Within HSE06@PBE, NbAlO4 in Cmmm is found to have a calculated band gap E_g of 3.4 eV.

Zn2MgS3 in P3m1 was studied in PBE0, where its calculated band gap E_g equals 4.1 eV.